r²SCAN predicts that CsRbScInO₄ (space group #10) (remark: doubtful) has a conduction-band effective mass of 0.57 mₑ.
HSE06 gives MgZnGe₂As₄ (space group #82) a conduction-band effective mass of 0.08 mₑ.